{"compound": "Pd substituting for Nb in amorphous NbN", "system": "mean over sites", "method": "RPBE on r2SCAN geometries", "remark": "not checked against measurements; a learned potential made the glass; only 1 site gave a value; sites were chosen for an easy hop of the host's atom", "vacancy-hop activation energy relative to Nb self-diffusion (migration barrier difference minus binding energy) [eV]": 0.22}